Calculated properties

α-Al2O3 in R-3c, Ca on Al's site, charge 0, spin 1/2, about C1 symmetry, nucleus: O with 4 Al at 1.84 to 1.98 Å, 4.92 Å from the atom with the most spin
functional: DFT-HSE06
oxygen-17 hyperfine interaction tensor eigenvalue closest to zero: 0.71 MHz
principal component of A(¹⁷O) with the second-largest magnitude: 0.76 MHz
¹⁷O principal hyperfine coupling constant (largest in magnitude): -10.9 MHz
core spin-polarisation contribution to A$_{iso}$(¹⁷O): 3.04 MHz

gaseous NiI2, name: nickel diiodide
functional: binary-encounter-Bethe (BEB) theory on G0W0 levels//ωB97X-D3(BJ)
remark: not checked against measurements
electron-impact total ionization cross section (TICS) at 12 eV: 1.36 Å²
electron-impact total ionization cross section (TICS) at 15 eV: 3.89 Å²
electron-impact total ionization cross section (TICS) at 20 eV: 7.17 Å²
electron-impact total ionization cross section (TICS) at 30 eV: 11.0 Å²
electron-impact total ionization cross section (TICS) at 50 eV: 13.4 Å²
electron-impact total ionization cross section (TICS) at 70 eV: 13.5 Å²

amorphous HfO2 with 6.7 F per nm², ligand transfer F* + AlCl3 → Cl* + AlFCl2, which hands Cl to a top Hf atom (originally bonded to 5 F and 1 O), 1.19 nm² cell
functional: ωB97M-V//r²SCAN+rVV10
remark: not checked against measurements; one patch of a glass that a learned potential made; the surface is metastable, as it has a lower form
reactant adsorption energy before reaction (negative means binding): -2.29 eV
reaction energy from the separated reactants to the separated products: 0.00 eV
reaction energy before product desorption, relative to the separated reactants: -2.01 eV
product desorption energy: 2.00 eV

Ru(tmm)(CO)3 adsorbed on Ru(0001) precovered with 7.5 CO per nm², 1.59 nm² cell, tmm: trimethylenemethane
functional: rev-vdW-DF2
shortest bond from adsorbate Ru to surface Ru: 2.64 Å
closest C(ads)–Ru(surf) contact: 2.01 Å
closest H(ads)–Ru(surf) contact: 1.97 Å
closest O(ads)–Ru(surf) contact: 2.18 Å
C–H bond length in the adsorbate: 1.15 Å
max. Ru-C bond length (adsorbate): 2.25 Å

4H-SiC in P63mc, S on C's site, 4H polytype, charge +1, spin 1/2, on the hexagonal site of C, about Cs symmetry, nucleus: C with 4 Si at 1.84 to 1.89 Å, 1.84 Å from the atom with the most spin
functional: DD-PBE0 on HSE06 geometries
¹³C Fermi contact term a: 35.0 MHz
dipolar part of the ¹³C hyperfine interaction, (A∥ − A$_{iso}$)/2: 0.75 MHz
Voronoi spin population of the atom: 0.027 electrons

antipolar orthorhombic (Pbca) ZrO2 with uncompensated vacancies on 3.12% of the O sites, clamped to the polar phase's (111) plane at -2% biaxial strain, in its own lowest orientation, Zr32O62 cell
functional: r²SCAN+rVV10
remark: not checked against measurements
pseudocubic lattice parameter, shortest axis: 5.004 Å
intermediate edge length of the pseudocubic cell: 5.025 Å
longest pseudocubic lattice constant: 5.223 Å

clean WC(0001), W-terminated, etch step CHF3(g) → CHF2 (on 3 W) + F (on 3 W) (CHF3 breaking its C-F bond), 0.88 nm² cell
functional: r²SCAN+rVV10
remark: not checked against measurements
intrinsic barrier from the adsorbed state: 1.28 eV
transition-state energy relative to the separated reactants: 1.01 eV
barrier height for the reverse reaction: 3.05 eV
overall activation barrier (maximum energy increase from any state to a subsequent one): 1.28 eV

Cl/ZrN(100) (single adatom, bare surface)
functional: transition-state theory on rev-vdW-DF2 with r²SCAN+rVV10's prefactor
remark: the same calculation in r2SCAN+rVV10 missed its lab check on barriers; the saddle is unconfirmed; the program warned about an electronic state
surface-diffusion hop rate per path, lowest-barrier direction, 25 °C: 1.7e+09 s⁻¹
surface-diffusion hop rate per path, lowest-barrier direction, 100 °C: 6.4e+09 s⁻¹
surface-diffusion hop rate per path, lowest-barrier direction, 250 °C: 3e+10 s⁻¹

H-covered Ge(110), reaction GaCH3(g) + H* → GaH(CH3)* (insertion in a surface bond) at a surface Ge atom, 1.36 nm² cell
functional: r²SCAN+rVV10
remark: not checked against measurements
reactant adsorption energy (negative if bound): -0.39 eV
energy change on going from the separated reactants to the product: -1.58 eV

A-La$_{2}$O$_{3}$, Pt$_{\mathrm{i}}$ diffusion, path: the lowest for long-range travel within one plane, charge 0
functional: DFT-r2SCAN
remark: a rival form or path lies close; not checked against measurements
ΔP$_{min}$, lowest principal value of the transition-state elastic dipole tensor less the orientational average of the ground-state one (P > 0 for expansion): -6.1 eV
second-largest eigenvalue of the migration dipole tensor P$_{sad}$ − ⟨P$_{gs}$⟩, ground state averaged over its orientations, positive sign for dilation: -1.5 eV
max. principal value of the migration dipole tensor, transition state minus orientational average of the ground state (> 0 for expansion): 0.9 eV

oxidative addition NiCl$_{2}$(g) + CH$_{4}$(g) → NiH(CH$_{3}$)Cl$_{2}$(g)
functional: CCSD(T)//ωB97X-D3(BJ)
remark: the same calculation in ωB97M-V missed its lab check on activation energies; its basis overbinds saddles with such heavy atoms, so the barrier is probably too low
enthalpy of activation at 298 K (triplet pathway, from separated reactants): 248.3 kJ mol⁻¹

amorphous oxide with a metal composition of In:Ga:Zn = 5:1:6, Zn atom (neighbours O at 1.94, 1.98 and 2.03 Å; H at 1.64 Å; nearest metal Zn at 2.87 Å; 1.64 Å from the defect) at an O vacancy holding one H (charge +1; as H on metal; the missing O was bonded to 1 In and 2 Zn; nearest metals Zn at 1.9 Å, Zn at 2.0 Å, In at 2.3 Å, Zn at 2.8 Å and Zn at 3.1 Å)
functional: DFT-r2SCAN
remark: not checked against measurements; a learned potential made the glass; includes a lasting rearrangement of the glass; without the cell's charged background, about 0.2 eV higher per unit of positive charge; with the core hole its sign may differ
initial-state contribution to the Zn 1s binding energy shift from the average over Zn atoms in the defect-free film: 0.46 eV
Zn 1s binding energy shift in the initial-state approximation, relative to the same atom without the defect: 0.69 eV

TaI$_{5}$(ads) → TaI$_{4}$(ads) + I(ads) on Si-terminated TaSi$_{2}$(10-12) at an I precoverage of 6.5 nm⁻², 1.53 nm² cell
functional: harmonic transition-state theory on rev-vdW-DF2
remark: this method missed its lab check on clean surfaces' barriers; the surface itself rearranges; an adsorbed state may be short-lived; it may split as it lands; the search may have missed a lower arrangement of the layer; the barrier may be too low, as DFT didn't follow the whole path; may be too fast, as any rise to the separated fragments isn't counted
log10 of the forward rate coefficient in s⁻¹ at 200 °C: 0.1
log10 of the forward rate coefficient in s⁻¹ at 300 °C: 2.4
log10 of the forward rate coefficient in s⁻¹ at 400 °C: 3.9

NiAl in Pm-3m, kink in the step along [1-11] on the (110) surface, unreconstructed, from the vicinal (10 7 -2) surface with kinks 11.6 Å apart and terraces 8.5 Å wide, the sort of kink that has 0.5 fewer Al atoms than the crystal and its terraces would have, mean over the Ni atoms with 10 neighbours within 2.98 Å
functional: DFT-PBEsol
atomic shift from the bulk-truncated position perpendicular to the vicinal plane (positive toward the vacuum): -0.12 Å
mean bond-length relaxation (d − d$_{bulk}$)/d$_{bulk}$: -1.8 %
occupied d-band center relative to the Fermi level: -1.98 eV

indium zinc oxide (amorphous, 1 In per 2 Zn), O atom (bonded to 2 In and 2 Zn; 3.02 Å from the defect) at an O vacancy (charge 0; the missing O was bonded to 2 In and 2 Zn; nearest metals In at 1.7 Å, Zn at 2.1 Å, Zn at 2.4 Å, In at 2.6 Å and Zn at 3.2 Å)
functional: DFT-r2SCAN
remark: such values missed their lab check; a learned potential made the glass; it may ionize in a larger cell; the sign means little, as η is near 1
¹⁷O NMR quadrupolar coupling parameter C_Q: -2.40 MHz
EFG asymmetry parameter η: 0.98

epi-Si$_{0.5}$Ge$_{0.5}$ on (001) Si with no strain relaxation, Ge atom (bonded to 3 Si at 2.40 to 2.49 Å; 2.1 Å from the defect's centre; 7.8 Å into the Si0.5Ge0.5 from the other interface) at a Si vacancy (charge -1; spin moment 1 μB; 7.7 Å into the Si0.5Ge0.5 from the interface) in a stack
functional: PBEsol ΔSCF on HSE06 geometries
remark: atoms' shifts narrowly missed their lab check; one small model of the interface
Ge 2p core-level shift in the initial-state approximation, relative to the average for atoms inside the Si$_{0.5}$Ge$_{0.5}$ in the absence of the defect: -0.56 eV
Ge 2p CLS, final-state term (zero at the mean line inside defect-free Si$_{0.5}$Ge$_{0.5}$): -0.20 eV

Si$_{0.75}$Ge$_{0.25}$(001)/SiO$_{2}$ interface with Si$_{0.75}$Ge$_{0.25}$ pseudomorphically strained to Si, Si dangling bond (backed by two Si and one Ge, a centre of the Pb family) near the interface, 0.9 Å into the Si0.75Ge0.25 from interface 1, total charge 0, reaction: Si-F + H2O → Si-OH + HF
functional: HISS
remark: one path at one site in one model; not checked against measurements
backward barrier: 1.05 eV

InAs (F-43m) with Sb replacing 1.56% of the As atoms (2.8×10²⁰ cm⁻³), periodic array of neutral dopants, at the undoped r2SCAN+rVV10 lattice, no spin-orbit coupling
functional: DFT-r2SCAN
remark: not checked against measurements
dopant scattering strength for electrons 1.25 eV from the band edge at scattering vector 0.45 Å⁻¹, as rms matrix element times cell volume: 53 eV Å³

RuSi in Pm-3m, Ca migration by the vacancy mechanism, on Ru's site, paired with a vacancy of Ru, rich limits set by the pure elements or spontaneous vacancies, ignoring other compounds
functional: RPBE on r²SCAN geometries
remark: the same calculation in r2SCAN missed its lab check; may not be converged with the cell's size; an upper bound; diffusion in real samples may be far faster
Q with thermal equilibrium vacancies (Ru-rich limit): 3.90 eV
Q with thermal equilibrium vacancies (Si-rich limit): 3.43 eV

amorphous SiO$_{2}$ with 4.1 OH/nm², gain peak (mostly the antisymmetric C-H stretch of CH3 bonded to C) in the infrared difference spectrum (after less before, reacting groups only, field normal to the surface, 20 cm-1 line width) of the step O-H* + SiMe3(NEt2) → O-SiMe2(NEt2)* + CH4, 1.5 nm² cell
functional: r²SCAN+rVV10
remark: such values missed their lab check in r2SCAN+rVV10; one small patch, and a learned potential made the glass; the product may have lower forms
band position (harmonic approximation): 3097 cm-1

β-phase Ga$_{2}$O$_{3}$ (C2/m) doped on Ga sites to Nb/(Nb + Ga) = 1.67 at.% (6.3×10²⁰ Nb atoms/cm³), periodic array of neutral dopants, site beside 6 O, at the undoped r2SCAN lattice, site symmetry m, no spin-orbit coupling
functional: TASK on r²SCAN geometries
remark: not checked against measurements; dopant states pin the Fermi level, so the carrier count is an estimate
centroid of the minority-spin Nb d resonance in the conduction band, measured from the valence band maximum: 6.35 eV
minority-spin Nb d conduction-band level bottom above the VBM: 6.16 eV
upper edge of the minority-spin niobium d level in the conduction band above the valence-band maximum: 6.65 eV
occupancy of the minority-spin Nb d level in the conduction band: 0.0 %
localisation on Nb of the minority-spin Nb d level resonant in the conduction band: 60 %

alpha-quartz GeO2 in P3121, Ru on Ge's site
functional: DD-RSH-CAM
remark: not converged with the cell's size; less sure for a partly filled d or f shell; a charge may not be stable; the carriers may be the host's own; the host's gap may be too wide
E(4+/3+) - E$_{VBM}$: 0.14 eV

vacuum-separated Hf$_{0.5}$Zr$_{0.5}$O$_{2}$ (101) slab containing 6 cation planes and constructed from the tetragonal structure (space group P42/nmc), indexed on a 3.6 × 3.6 × 5.2 Å cell, Hf and Zr in alternate planes, bare, doped with 1 Sr for Hf and 1 O vacancy per 45 Å² cell, dopants in the outermost cation layer
functional: r²SCAN+rVV10
remark: not checked against measurements; the doped film is only metastable
dopant-induced mean bond-vector change of cation layer 1 (layers counted from the face near the dopants): 0.52 Å
dopant-induced mean bond-vector change of cation layer 2 (layers counted from the face near the dopants): 0.43 Å
dopant-induced mean bond-vector change of cation layer 3 (layers counted from the face near the dopants): 0.33 Å
dopant-induced mean bond-vector change of cation layer 4 (layers counted from the face near the dopants): 0.17 Å
dopant-induced mean bond-vector change of cation layer 5 (layers counted from the face near the dopants): 0.06 Å
dopant-induced mean bond-vector change of cation layer 6 (layers counted from the face near the dopants): 0.05 Å

C$_{2}$H$_{5}$* → C$_{2}$H$_{4}$* + H* on Ir(100)
functional: RPBE//rev-vdW-DF2
remark: not checked against measurements
reaction energy for separately adsorbed reactants and products: -0.41 eV